We ran r2SCAN, of the electrons alone, at long wavelengths on CIPS (CuInP2S6) [Cc] and found that its birefringence magnitude is 0.542 and its optical refractive index is 2.537. When Cu1 Li1 S1 [Cmcm] is calculated with r2SCAN, of the electrons alone, at long wavelengths, the birefringence magnitude is 0.290. When Hg2MoTe2O8 [C2/c] is calculated with HSE06, of the electrons alone, at long wavelengths, the birefringence magnitude is 0.244 and the optical refractive index is 1.740. We ran r2SCAN, of the electrons alone, at long wavelengths on Cs1 I1 K2 O1 [P4/mmm] and found that its birefringence magnitude is 0.069 and its optical refractive index is 1.758. When AgPbBr3 [R3c] is calculated with r2SCAN, of the electrons alone, at long wavelengths, the birefringence magnitude is 0.025 and the optical refractive index is 2.204. When Cl4 Nb1 O1 Tl1 [C2] is calculated with r2SCAN, of the electrons alone, the birefringence magnitude is 0.267 and the optical refractive index is 2.067. When LiAlCl₄ (lithium tetrachloroaluminate) [I-4] is calculated with r2SCAN, of the electrons alone, at long wavelengths, the birefringence magnitude is 0.009 and the optical refractive index is 1.570. We ran r2SCAN, of the electrons alone, at long wavelengths on F6 Na3 Tl1 [R3] and found that its birefringence magnitude is 0.009 and its optical refractive index is 1.450.